{"formula": "cubic Y₂O₃", "case": "complex formed by Y-site Hf and Y-site Si, charge 0, C1 symmetry, local vibrational mode: the highest of 3", "xc": "DFT-r2SCAN", "remark": "its lab check passed, but had no case like this", "isotope shift of the harmonic wavenumber (³⁰Si in place of ²⁸Si at the defect's Si) [cm-1]": -9.9, "isotope shift of the harmonic wavenumber (¹⁸O in place of ¹⁶O at an O 1.70 Å from the defect's Si) [cm-1]": -12.6}